formula, symmetry, case, method, result
Cr3C2 (trichromium dicarbide), "Cmcm, No. 63", "substitutional silicon impurity at the carbon site (SiC) (6-fold site), 1/12 substitution", r2SCAN meta-GGA, "near-Fermi-level density of states (DOS, window half-width ≈ 0.4 eV) 0.787 states/eV per atom"
RhNiKCl6, "P312, No. 149", -, PBEsol+DMFT, maximum dynamically screened moment of a d shell in the paramagnetic state 1.861 Bohr magnetons; largest instantaneous d-shell magnetic moment 1.900 Bohr magnetons
Na2TeO3 (sodium tellurate(IV)), "P21/c, No. 14", "substitutional nitrogen impurity at the oxygen site (NO) (site 3 of 3), 1/24 substitution", SevenNet-l3i5 (machine-learned potential), substitution energy 4.43 eV
Rh2LaSi2, "I4/mmm, No. 139", "(100) face, thickness t = 8.2 Å", PBEsol+DMFT, calculated Eg 0.00 eV